GeSn3S7Te [R3m] by PBE → calculated bandgap energy 0.17 eV
GaS [P6_3mc], applied [1-100]–[11-20] shear of +2.25% by PBE+D3(BJ) → calculated bandgap energy 1.44 eV; vs observed: unstrained GaS (β): band gap 2.5 eV (indirect)
Ga2BiCl [P-6m2] by revPBE → calculated bandgap energy 0.00 eV
PbBi [Pm-3m] by rSCAN → calculated bandgap energy 0.00 eV
Pt3Ta2Se8 [Pbam], -2% isotropic strain within the (001) plane by PBE0@PBE → calculated bandgap energy 1.86 eV
Ga6NP5 [C222], -1.2% isotropic strain within the (001) plane by PW91 → calculated bandgap energy 0.79 eV
TaNb3Se8 [P2/m], +0.75% uniaxial strain along [100] by GFN1-xTB (tight binding) → calculated bandgap energy 0.00 eV
SnGe5Si2 [P3m1] by r2SCAN → calculated bandgap energy 0.00 eV